K4Ta3BiO12 in Im-3m, Mo substituting for Ta, 1 in 6 by r2SCAN+D3(BJ)-ATM -> substitution energy 3.69 eV
Nb2HfN3 in P-6m2, No. 187, C at the N position (site 1 of 3), 1 in 24 by hybrid DFT (HSE06) -> substitution energy 1.28 eV
KAsS3 in P1, No. 1, Se at the S position (2-fold site), 1 in 18 by hybrid DFT (HSE06) -> substitution energy 0.07 eV
L12 TiPt3 in Pm-3m, Cu substituting for Ti, 1 in 8 by DFT (r2SCAN) (remark: doubtful) -> substitution energy 2.05 eV
YTiNO2 in I212121, As substituting for N, 1 in 8 by hybrid DFT (HSE06) (remark: doubtful: it includes the strain energy of another functional's geometry) -> substitution energy 4.61 eV
Ni2Pd4Ge2Si in Amm2, No. 38, Zn at the Pd position (site 1 of 3), 1 in 16 by PET-OMat-S (machine-learned potential) -> substitution energy 0.97 eV
Fe2ScCP in Cmcm, No. 63, Ti at the Sc position, 1 in 6 by DFT (r2SCAN) -> substitution energy 0.96 eV
Ag5Y in F-43m, No. 216, Pt at the Ag position (6-fold site), 1 in 20 by DFT (PBEsol) -> substitution energy -0.87 eV